First-principles data

Calculations on a triclinic BaS2O7(101) slab [P-1] (O-terminated, with O beneath) with DFT-r2SCAN yield a specific surface energy of 0.17 J/m².